{"formula": "GdVO4", "sg": "I41/amd", "case": "H substituting for O, 1 in 24", "xc": "DFT-PBEsol", "lattice constant a [Å]": 7.174, "lattice parameter c [Å]": 6.313, "average nearest-neighbor distance at the doped site [Å]": 1.709, "relative change in mean atomic volume [%]": -0.036}
{"formula": "UNi₂Si₂ (uranium nickel silicide)", "sg": "Fmmm", "case": "substitutional Ga on the Si site, 1 in every 12 substituted", "xc": "DFT-PBEsol", "lattice constant a [Å]": 5.545, "b [Å]": 5.540, "lattice parameter c [Å]": 9.400, "mean dopant–neighbour distance over the 5 closest atoms [Å]": 2.372, "relative change in mean atomic volume [%]": 0.714}
{"formula": "Sc-Zn compound ScZn₂", "sg": "P6₃/mmc", "case": "substitutional Mg on the Zn site (6-fold site), 1 in every 24 substituted", "xc": "DFT-r2SCAN", "lattice constant a [Å]": 5.239, "lattice parameter c [Å]": 8.450, "mean dopant–neighbour distance over the 6 closest atoms [Å]": 2.669, "relative change in mean atomic volume [%]": 1.315}
{"formula": "In₇P₆As", "sg": "R3m", "case": "substitutional Ge on the In site (site 2 of 7), 1 in every 21 substituted", "xc": "DFT-r2SCAN", "lattice constant a [Å]": 4.195, "lattice parameter c [Å]": 71.72, "mean dopant–neighbour distance over the 4 closest atoms [Å]": 2.441, "relative change in mean atomic volume [%]": -0.350}
{"formula": "cubic double perovskite strontium aluminum niobate", "case": "substitutional Zn on the Al site, 1 in every 4 substituted", "xc": "DFT-r2SCAN", "lattice constant a [Å]": 7.825, "mean dopant–neighbour distance over the 6 closest atoms [Å]": 1.986, "relative change in mean atomic volume [%]": 1.450}
{"formula": "CZTS", "sg": "Pmn2₁", "xc": "DFT-r2SCAN", "lattice constant a [Å]": 7.606, "b [Å]": 6.615, "lattice parameter c [Å]": 6.304}
{"formula": "TaMoS2Te2", "sg": "P3m1", "case": "Se substituting for S (site 2 of 4), 1 in 12", "xc": "rVV10", "lattice constant a [Å]": 3.477, "lattice parameter c [Å]": 26.69, "mean dopant–neighbour distance over the 3 closest atoms [Å]": 2.631, "relative change in mean atomic volume [%]": 0.552}
{"formula": "Cd₇S₆Se", "sg": "R3m", "xc": "DFT-r2SCAN", "lattice constant a [Å]": 4.181, "lattice parameter c [Å]": 71.74}
{"formula": "4H-tin disulfide", "case": "substitutional Ag on the Sn site, 1 in every 8 substituted", "xc": "r2SCAN+D3(BJ)", "lattice constant a [Å]": 3.650, "lattice parameter c [Å]": 11.80, "mean dopant–neighbour distance over the 6 closest atoms [Å]": 2.527, "relative change in mean atomic volume [%]": -1.479}
{"formula": "ordered W₀.₂₅Mo₀.₇₅Se₁.₅Te₀.₅", "sg": "Cm", "case": "substitutional Bi on the Se site (site 1 of 3), 1 in every 12 substituted", "xc": "r2SCAN+rVV10", "lattice constant a [Å]": 6.743, "b [Å]": 27.14, "lattice parameter c [Å]": 3.376, "mean dopant–neighbour distance over the 3 closest atoms [Å]": 2.861, "relative change in mean atomic volume [%]": 1.523}
{"formula": "niobium diselenide", "sg": "P6̄m2", "case": "substitutional La on the Nb site (site 1 of 3), 1 in every 12 substituted", "xc": "rVV10", "lattice constant a [Å]": 3.579, "lattice parameter c [Å]": 25.43, "mean dopant–neighbour distance over the 6 closest atoms [Å]": 2.948, "relative change in mean atomic volume [%]": 3.852}
{"formula": "Al2SSe2", "sg": "I41md", "case": "P substituting for S, 1 in 6", "xc": "DFT-HSE06", "lattice constant a [Å]": 6.993, "lattice parameter c [Å]": 11.25, "mean dopant–neighbour distance over the 2 closest atoms [Å]": 2.334, "relative change in mean atomic volume [%]": 0.095}
{"formula": "infinite-layer SrCuO₂", "sg": "P4/mmm", "case": "substitutional In on the Cu site, 1 in every 8 substituted", "xc": "DFT-r2SCAN", "lattice constant a [Å]": 3.971, "lattice parameter c [Å]": 3.420, "mean dopant–neighbour distance over the 4 closest atoms [Å]": 2.071, "relative change in mean atomic volume [%]": 2.506}
{"formula": "ScPd₅Ge₂ (scandium palladium germanide)", "sg": "Immm", "xc": "DFT-r2SCAN", "lattice constant a [Å]": 3.645, "b [Å]": 7.244, "lattice parameter c [Å]": 9.980, "density ρ [g/cc]": 9.102, "average nearest-neighbor distance [Å]": 2.494, "average distance between Sc and its 12 nearest neighbours [Å]": 3.119}
{"formula": "Au3VSe4", "sg": "P-43m", "case": "Sb substituting for Se, 1 in 16", "xc": "DFT-r2SCAN", "lattice constant a [Å]": 6.030, "mean dopant–neighbour distance over the 4 closest atoms [Å]": 2.661, "relative change in mean atomic volume [%]": 0.829}
{"formula": "macedonite (lead titanate)", "case": "substitutional Sr on the Pb site, 1 in every 8 substituted", "xc": "DFT-r2SCAN", "lattice constant a [Å]": 3.893, "lattice parameter c [Å]": 4.199, "mean dopant–neighbour distance over the 8 closest atoms [Å]": 2.676, "relative change in mean atomic volume [%]": -2.366}